DFT-r2SCAN gives Sr2CeNpN4 (strontium cerium neptunium nitride) (P2/m, #10) a shortest Np–N distance of 2.39 Å, a shortest Ce–N distance of 2.44 Å and a shortest Sr–N distance of 2.71 Å.